Q: What does rev-vdW-DF2 give for tungstenite (WS2) (space group P63/mmc, no. 194) (+1.5% equibiaxial strain in (0001), other strain components zero)?
A: The strain energy per atom is 6.611 meV per atom and the direction-averaged in-plane stress σ_ip (positive for tension) is 4.178 GPa.

Q: What does PBEsol give for stannite Ag2ZnSnS4 ((001) biaxial strain, ε = +1.5%)?
A: The strain energy per atom is 1.708 meV per atom and the direction-averaged in-plane stress σ_ip (positive for tension) is 0.811 GPa.